First-principles data

Crystal; Space group; Case; Method; Electron affinity (EA) [eV]
strontium dioxide (SrO2); No. 63; (100) face, thickness t = 5.2 Å; r2SCAN+D3(BJ); 1.2